Calculated properties

- hafnium nitride Hf3N (space group R-3c): SevenNet-l3i5 (machine-learned potential) E_f -0.98 eV per atom